Calculated properties

Q: What does PBEsol+DMFT give for Ti3Pt (space group Pm-3n)?
A: The long-time d-shell moment in the paramagnet (maximum over sites) is 0.205 μ_B, the max. instantaneous d moment is 1.641 μ_B and the mass enhancement factor is 1.208.